Simulation summary

Formula	System	Functional	Remark	Result
an O vacancy with added 2 H near the interface of amorphous Al2O3 on amorphous InGaZn4O7	0.4 Å into the amorphous Al2O3 from interface 2	HSE06 hybrid DFT	one site in one model; a nearby site is lower; a lower state of another sort isn't counted; includes a wider rearrangement of the stack; an unsure charge correction; a lower structure may be missing; the passivant doesn't stay bonded at the defect; not checked against measurements	passivation energy gain relative to 2 free H atoms (positive = bound), for the Fermi level at E_V in a-InGaZn4O7 9.91 eV; total binding energy with respect to 2 isolated H atoms (positive = stable), Fermi level at the middle of the a-InGaZn4O7 band gap 7.44 eV; total binding energy with respect to 2 isolated H atoms (positive = stable), Fermi level at the a-InGaZn4O7 conduction band edge 4.96 eV
Si vacancy with added 2 H near the interface of SiO2 on 4H-SiC(11-20)	interface 1, depth 2.3 Å on the 4H-SiC side	HSE06 hybrid DFT	one site in one model; not checked against measurements	E_b relative to 2 free H atoms (positive if bound), at fixed charge q = -2 8.49 eV; binding energy (positive if bound) relative to 2 free H atoms (Fermi level at the CBM of 4H-SiC) 8.45 eV
an O vacancy with added 2 H near the interface of orthorhombic Hf0.5Zr0.5O2(100) on amorphous SiO2	0.3 Å into the orthorhombic Hf0.5Zr0.5O2 from interface 1	HISS	one site in one model; not checked against measurements	E_b relative to 2 free H atoms (positive if bound), at fixed charge q = +2 5.02 eV; E_b relative to 2 free H atoms (positive if bound), at fixed charge q = 0 5.11 eV; E_b relative to 2 free H atoms (positive if bound), at fixed charge q = -1 4.86 eV; E_b relative to 2 free H atoms (positive if bound), at fixed charge q = -2 5.04 eV; binding energy (positive if bound) relative to 2 free H atoms (Fermi level at the CBM of orthorhombic Hf0.5Zr0.5O2) 5.05 eV
V_O + 2 H near the a-HfO2/a-InGa3Zn2O8 interface	1.4 Å from interface 1 on the amorphous InGa3Zn2O8 side	HSE06 hybrid DFT	one site in one model; includes a wider rearrangement of the stack; not checked against measurements	E_b relative to 2 free H atoms (positive if bound), at fixed charge q = +1 4.39 eV
V_O + 2 H near the a-HfO2/a-InGaZn4O7 interface	1.8 Å from interface 1 on the amorphous HfO2 side	HISS	one site in one model; the defect moves or rebonds away from this site; a lower structure may be missing; not checked against measurements	E_b relative to 2 free H atoms (positive if bound), at fixed charge q = +2 3.91 eV
Si vacancy with added 2 H near the interface of HfO2/SiO2 on Si0.75Ge0.25(001) strained to Si	Si0.75Ge0.25 side, 3.1 Å from interface 1, i.e. the upper (001) face of Si0.75Ge0.25 meeting SiO2	r2SCAN meta-GGA	one site in one model; the defect moves or rebonds away from this site; an unsure charge correction; not checked against measurements	binding energy (positive if bound) relative to 2 free H atoms (Fermi level at the VBM of Si0.75Ge0.25) 3.42 eV; binding energy (positive if bound) relative to 2 free H atoms (Fermi level at mid-gap of Si0.75Ge0.25) 2.28 eV; binding energy (positive if bound) relative to 2 free H atoms (Fermi level at the CBM of Si0.75Ge0.25) 1.16 eV
O vacancy with added 2 H near the interface of amorphous SiO2 on amorphous InGaZnO4 (model 2)	2.3 Å from interface 1 on the amorphous InGaZnO4 side	HSE06 hybrid DFT	one site in one model; the defect moves or rebonds away from this site; an unsure charge correction; a lower structure may be missing; not checked against measurements	E_b relative to 2 free H atoms (positive if bound), at fixed charge q = +2 3.85 eV
V_O + 2 H near the a-Al2O3/a-InGaZnO4 interface	0.2 Å from interface 1 on the amorphous InGaZnO4 side	HSE06 hybrid DFT	one site in one model; a lower structure may be missing; not checked against measurements	E_b relative to 2 free H atoms (positive if bound), at fixed charge q = +2 5.32 eV; total binding energy with respect to 2 isolated H atoms (positive = stable), Fermi level at the a-InGaZnO4 conduction band edge 5.32 eV
an O vacancy with added 2 H near the interface of amorphous Al2O3 on bixbyite In2O3(001)	5.2 Å into the amorphous Al2O3 from interface 1	HISS	one site in one model; a nearby site is lower; a lower state of another sort isn't counted; a lower structure may be missing; not checked against measurements	E_b relative to 2 free H atoms (positive if bound), at fixed charge q = +2 6.36 eV
V_O + 2 H near the a-Al2O3/a-InGa3Zn2O8 interface	0.3 Å from interface 1 on the amorphous InGa3Zn2O8 side	HISS	one site in one model; not checked against measurements	E_b relative to 2 free H atoms (positive if bound), at fixed charge q = +1 3.02 eV; E_b relative to 2 free H atoms (positive if bound), at fixed charge q = 0 3.81 eV; total binding energy with respect to 2 isolated H atoms (positive = stable), Fermi level at the a-InGa3Zn2O8 conduction band edge 4.12 eV
an O vacancy with added 2 H near the interface of monoclinic HfO2(001) on amorphous SiO2	1.5 Å into the monoclinic HfO2 from interface 1	HISS	one site in one model; not checked against measurements	E_b relative to 2 free H atoms (positive if bound), at fixed charge q = +2 6.33 eV; E_b relative to 2 free H atoms (positive if bound), at fixed charge q = +1 4.97 eV; E_b relative to 2 free H atoms (positive if bound), at fixed charge q = 0 6.09 eV; E_b relative to 2 free H atoms (positive if bound), at fixed charge q = -1 6.32 eV; E_b relative to 2 free H atoms (positive if bound), at fixed charge q = -2 6.81 eV; binding energy (positive if bound) relative to 2 free H atoms (Fermi level at mid-gap of monoclinic HfO2) 6.33 eV
an O vacancy with added 2 H near the interface of amorphous Al2O3 on amorphous In3GaZn2O8	0.4 Å into the amorphous Al2O3 from interface 1	HISS	one site in one model; a lower structure may be missing; the passivant doesn't stay bonded at the defect; not checked against measurements	passivation energy gain relative to 2 free H atoms (positive = bound), for the Fermi level at E_V in a-In3GaZn2O8 10.84 eV; total binding energy with respect to 2 isolated H atoms (positive = stable), Fermi level at the middle of the a-In3GaZn2O8 band gap 7.65 eV; total binding energy with respect to 2 isolated H atoms (positive = stable), Fermi level at the a-In3GaZn2O8 conduction band edge 4.46 eV